Computed values

DFT (r2SCAN) gives LaRh3B2 (P6/mmm) an electric field gradient V$_{zz}$ at La of 34.8 ×10²¹ V/m², a La-site field-gradient asymmetry parameter of 0.00, a magnitude of the La quadrupole coupling constant of 173 MHz, a highest-frequency La NQR line of 37.2 MHz, an electric field gradient V$_{zz}$ at Rh of -4.35 ×10²¹ V/m² and a Rh-site field-gradient asymmetry parameter of 0.29.
DFT (r2SCAN) predicts that Zr$_2$W$_4$Al$_3$C$_3$ (C2/c) has an electric field gradient V$_{zz}$ at Zr of 2.43 ×10²¹ V/m², a Zr-site field-gradient asymmetry parameter of 0.89, a magnitude of the Zr quadrupole coupling constant of 10.3 MHz and a highest-frequency Zr NQR line of 2.78 MHz.
r2SCAN+rVV10 predicts that NaAg2Bi3Se6 (C2/m) has an electric field gradient V$_{zz}$ at Na of 0.115 ×10²¹ V/m², a Na-site field-gradient asymmetry parameter of 0.05, a magnitude of the Na quadrupole coupling constant of 0.289 MHz, a highest-frequency Na NQR line of 0.144 MHz, an electric field gradient V$_{zz}$ at Ag of -0.48 ×10²¹ V/m² and an Ag-site field-gradient asymmetry parameter of 0.95.
r2SCAN+rVV10 gives CuTaNbS$_4$ (P3m1) an electric field gradient V$_{zz}$ at Cu of -4.07 ×10²¹ V/m², a Cu-site field-gradient asymmetry parameter of 0.00, a magnitude of the Cu quadrupole coupling constant of 21.7 MHz, a highest-frequency Cu NQR line of 10.8 MHz, an electric field gradient V$_{zz}$ at Ta of -10.8 ×10²¹ V/m² and a Ta-site field-gradient asymmetry parameter of 0.00.
r2SCAN+rVV10 gives SrYAgCl$_6$ (P$\bar{3}$1c) an electric field gradient V$_{zz}$ at Y of -0.36 ×10²¹ V/m², an Y-site field-gradient asymmetry parameter of 0.00, an electric field gradient V$_{zz}$ at Cl of -4.85 ×10²¹ V/m², a Cl-site field-gradient asymmetry parameter of 0.46, a magnitude of the Cl quadrupole coupling constant of 9.58 MHz and a highest-frequency Cl NQR line of 4.96 MHz.
DFT (r2SCAN) gives Ni12DyB6 (R-3m) an electric field gradient V$_{zz}$ at B of 0.60 ×10²¹ V/m², a B-site field-gradient asymmetry parameter of 0.47, a magnitude of the B quadrupole coupling constant of 0.586 MHz and a highest-frequency B NQR line of 0.304 MHz.
DFT (r2SCAN) gives MoMnRh$_2$ (I4/mmm) an electric field gradient V$_{zz}$ at Mo of 2.39 ×10²¹ V/m², a Mo-site field-gradient asymmetry parameter of 0.00, a magnitude of the Mo quadrupole coupling constant of 1.27 MHz, a highest-frequency Mo NQR line of 0.382 MHz, an electric field gradient V$_{zz}$ at Mn of 0.09 ×10²¹ V/m² and a Mn-site field-gradient asymmetry parameter of 0.00.
DFT (r2SCAN) gives SrLaAl$_3$O$_7$ (Cmm2) an electric field gradient V$_{zz}$ at Sr of -6.87 ×10²¹ V/m², a Sr-site field-gradient asymmetry parameter of 0.02, a magnitude of the Sr quadrupole coupling constant of 50.7 MHz, a highest-frequency Sr NQR line of 8.45 MHz, an electric field gradient V$_{zz}$ at La of -20.0 ×10²¹ V/m² and a La-site field-gradient asymmetry parameter of 0.29.
DFT (r2SCAN) gives δ1-MoN an electric field gradient V$_{zz}$ at Mo of 5.82 ×10²¹ V/m², a Mo-site field-gradient asymmetry parameter of 0.00, a magnitude of the Mo quadrupole coupling constant of 3.10 MHz, a highest-frequency Mo NQR line of 0.929 MHz, an electric field gradient V$_{zz}$ at N of 0.09 ×10²¹ V/m² and a N-site field-gradient asymmetry parameter of 0.00.
r2SCAN+rVV10 predicts that C$_{14}$H$_{16}$Cl$_2$PtS$_2$ (P$\bar{1}$) has an electric field gradient V$_{zz}$ at S of -18.7 ×10²¹ V/m², a S-site field-gradient asymmetry parameter of 0.54, a magnitude of the S quadrupole coupling constant of 31.3 MHz, a highest-frequency S NQR line of 16.4 MHz, an electric field gradient V$_{zz}$ at Cl of 21.7 ×10²¹ V/m² and a Cl-site field-gradient asymmetry parameter of 0.16.
DFT (r2SCAN) predicts that La$_8$In$_2$Bi (C2/m) has an electric field gradient V$_{zz}$ at In of 5.39 ×10²¹ V/m², an In-site field-gradient asymmetry parameter of 0.11, a magnitude of the In quadrupole coupling constant of 101 MHz, a highest-frequency In NQR line of 16.8 MHz, an electric field gradient V$_{zz}$ at Bi of 9.47 ×10²¹ V/m² and a Bi-site field-gradient asymmetry parameter of 0.91.
DFT (r2SCAN) predicts that Ba$_2$RuPdGa$_6$ (R$\bar{3}$m) has an electric field gradient V$_{zz}$ at Ba of -7.91 ×10²¹ V/m², a Ba-site field-gradient asymmetry parameter of 0.00, a magnitude of the Ba quadrupole coupling constant of 45.1 MHz, a highest-frequency Ba NQR line of 22.6 MHz, an electric field gradient V$_{zz}$ at Ru of -0.03 ×10²¹ V/m² and an electric field gradient V$_{zz}$ at Pd of 3.84 ×10²¹ V/m².
DFT (r2SCAN) gives Ra$_4$AcIr$_3$O$_{12}$ (C2/m) an electric field gradient V$_{zz}$ at Ac of -20.5 ×10²¹ V/m² and an Ac-site field-gradient asymmetry parameter of 0.25.
r2SCAN+rVV10 gives BaAl (P6$_3$/mmc) an electric field gradient V$_{zz}$ at Ba of -4.08 ×10²¹ V/m², a Ba-site field-gradient asymmetry parameter of 0.00, a magnitude of the Ba quadrupole coupling constant of 23.3 MHz and a highest-frequency Ba NQR line of 11.6 MHz.
DFT (r2SCAN) gives Ca$_2$ZrPt$_7$P$_3$ (I$\bar{4}$m2) an electric field gradient V$_{zz}$ at Ca of -0.60 ×10²¹ V/m², a Ca-site field-gradient asymmetry parameter of 0.11, a magnitude of the Ca quadrupole coupling constant of 0.587 MHz, a highest-frequency Ca NQR line of 0.126 MHz, an electric field gradient V$_{zz}$ at Zr of -0.35 ×10²¹ V/m² and a Zr-site field-gradient asymmetry parameter of 0.00.
DFT (r2SCAN) predicts that Sc$_2$FeAl$_3$ (P6$_3$/mmc) has an electric field gradient V$_{zz}$ at Sc of 1.50 ×10²¹ V/m², a Sc-site field-gradient asymmetry parameter of 0.03, a magnitude of the Sc quadrupole coupling constant of 8.00 MHz, a highest-frequency Sc NQR line of 1.71 MHz, an electric field gradient V$_{zz}$ at Fe of -2.56 ×10²¹ V/m² and a Fe-site field-gradient asymmetry parameter of 0.33.